Within AM05, ScGaO3 (space group R3c) is found to have an energy of mixing from Sc2O3 and Ga2O3 in the R-3c structure of 30.72 meV/atom.